| Crystal | System | Theory | Remark | Impurity segregation energy with respect to the substitutional position in bulk Ru (negative = attractive) [eV] |
|---|---|---|---|---|
| Mg at the (21-31) twin boundary in hcp Ru | Ru substitutional site, 2.2 Å off the boundary plane, 1 solute/0.93 nm² | r2SCAN | this method missed its lab check | -0.71 |